DFT results

formula  case  method  remark  most stable defect charge state with the Fermi energy at the top of the silicon valence band [e]  stable charge state with the Fermi level at the conduction band minimum of Si [e]
N substituting for the Si atom at a dangling-bond site (three Si back bonds) near the SiO2/Si(001) interface  0.8 Å into the Si from interface 2  HISS  one site in one model; shallow levels aren't counted  0.00  -1
regular Si-Si bond with added Cl near the interface of Si4O5N2 on Si(001)  1.0 Å into the Si from interface 1  HSE  one site in one model; shallow levels aren't counted; the passivant doesn't stay bonded at the defect  1  -1